Simulation summary

NiCu2Zn (P4/mmm) was studied in DFT (PBEsol), where its near-Fermi-level density of states (DOS, window half-width ≈ 0.2 eV) equals 0.277 states/eV per atom and its ⟨vF⟩ equals 6.636 10⁵ m/s.